{"compound": "CrMoN2", "space_group": "P-3m1, No. 164", "method": "PBEsol", "density of states within about 0.2 eV of the Fermi level [states/eV per atom]": 0.654, "mean Fermi velocity [10⁵ m/s]": 4.518, "shear modulus (Hill average) [GPa]": 251.2, "Young's modulus (Hill average) [GPa]": 617.2, "elastic constant C11 [GPa]": 635.4, "elastic constant C12 [GPa]": 203.2}
{"compound": "CuAgCl2", "space_group": "P4/mmm", "method": "PBE", "density of states within about 0.2 eV of the Fermi level [states/eV per atom]": 0.082, "shear modulus (Hill average) [GPa]": 5.33, "Young's modulus (Hill average) [GPa]": 15.40, "elastic constant C11 [GPa]": 54.32, "elastic constant C12 [GPa]": 42.57, "elastic constant C13 [GPa]": 44.41}
{"compound": "Mg4ZnCdO6", "space_group": "Pm, No. 6", "system": "(001) in-plane biaxial strain of +1%", "method": "mBJ", "calculated band gap [eV]": 4.26}
{"compound": "r-boron nitride", "space_group": "R3m, No. 160", "method": "rev-vdW-DF2", "energy of formation [eV/atom]": -1.37, "expt.": "formation enthalpy = -247.6 kJ/mol (r-BN (rhombohedral), 298 K, derived from measured w-BN to r-BN transformation enthalpy, transformation enthalpy calorimetry)"}
{"compound": "Al5P4As", "space_group": "I-4, No. 82", "system": "ε_[001] = +1.2%, uniaxial", "method": "HSE06@PBE", "calculated smallest direct gap [eV]": 2.605}
{"compound": "Li6MgCl8", "space_group": "Fm-3m, No. 225", "system": "(110) in-plane biaxial strain of -1.5%", "method": "PET-OMAD-S (machine-learned potential)", "energy relative to the unstrained cell [meV/atom]": 1.542, "mean in-plane stress, positive in tension [GPa]": -0.972}
{"compound": "aluminum(III) oxide", "space_group": "R3m, No. 160", "system": "uniaxial strain ∥ [11-20]: +1.5%, transverse dimensions constant", "method": "HSE06@PBE", "calculated smallest direct gap [eV]": 5.588, "expt.": "unstrained Al2O3 (sapphire, R-3c): band gap = 9.0 eV"}
{"compound": "Te2Ta2O9", "space_group": "Fdd2, No. 43", "method": "PBEsol", "lattice constant a [Å]": 7.030, "lattice constant b [Å]": 28.89, "lattice constant c [Å]": 7.080, "density [g/cm³]": 7.030, "mean distance to the nearest neighbour [Å]": 1.893}